{"compound": "Σ3 (112)[1-10] symmetric tilt grain boundary in L1₂ Al3Sc with W at the Sc site", "system": "0.61 solute atoms per nm²", "method": "r2SCAN", "nearest-neighbour W–Al spacing (minimum) [Å]": 2.67, "Bader charge on the tungsten solute [e]": -3.67, "increase in normal expansion over the pure, solute-free grain boundary [Å]": -0.05}